{"compound": "SnCaF6", "space_group": "Fm-3m, #225", "system": "electron carriers", "method": "HSE06 with spin–orbit coupling", "maximum power factor divided by relaxation time at 300 K [×10¹⁰ W/(m K² s)]": 3.4, "maximum power factor divided by relaxation time at 600 K [×10¹⁰ W/(m K² s)]": 9.3, "maximum power factor divided by relaxation time at 900 K [×10¹⁰ W/(m K² s)]": 16}
{"compound": "Cu2HfSe3", "space_group": "C2/m", "system": "electrons", "method": "r²SCAN with spin–orbit coupling", "remark": "The undoped crystal's own electrons and holes change the coefficient by 10 μV/K or more up to 10¹⁸ per cm³ at 600 K and up to 10¹⁹ at 900 K, and the second set's often at heavier doping and lower temperature too. Those values hang on the gap, and on giving electrons and holes the same relaxation time. r2SCAN usually makes a gap too narrow. HSE06 gives these bands a gap of 1.21 eV", "peak thermoelectric power factor per relaxation time at 300 K for a thermopower magnitude of 100 μV/K or more [×10¹⁰ W/(m K² s)]": 8.0}
{"compound": "Ag3O", "space_group": "P-31m, #162", "method": "DFT (r2SCAN)", "EPC constant λ": 0.14, "relative contribution of the three lowest phonon branches to λ [%]": 17, "superconducting T_c [K]": 0.00, "anisotropic T_c [K]": 0.00, "electronic heat capacity coefficient renormalised by electron-phonon coupling [mJ/(K² mol of formula units)]": 1.6, "density of states at the Fermi level for both spins [per eV per atom]": 0.15}
{"compound": "K2AlF5·H2O", "space_group": "Cmcm", "method": "DFT (r2SCAN)", "optical permittivity ε_opt": 1.96, "ionic dielectric constant": 3.96, "refractive index (RI)": 1.40, "birefringence Δn": 0.012, "reflectance R (hν < E_g)": 0.028, "electronic dipole polarizability [Å³ per formula unit]": 7.83}